When BaPbBO3Br in P3 is calculated with PBEsol, the static relative permittivity is 9.5. When InHCl in I4/mmm is calculated with PBEsol, the static relative permittivity is 23.6. When AgLiZnTe2 in #156 (on the lattice of NaLiZnTe2) is calculated with r2SCAN (remark: doubtful), the static relative permittivity is 13.5. When LaIrH6 in #166 (+2.4% biaxial strain in the (11-20) plane) is calculated with PBEsol, the static relative permittivity is 31.9. We ran PBEsol on K2MgZnAs2 in #115 (remark: doubtful) and found that its static relative permittivity is 15.4. We ran PBEsol on Na2Mg2SbAs in #99 (1 + 1 superlattice) (remark: doubtful) and found that its static relative permittivity is 19.7. When ordered Al0.8Ga0.2N in #71 is calculated with PBEsol, the static relative permittivity is 22.4. We ran PBEsol on delafossite CuGaO2 in #166 (at 7.5 GPa) and found that its static relative permittivity is 10.3.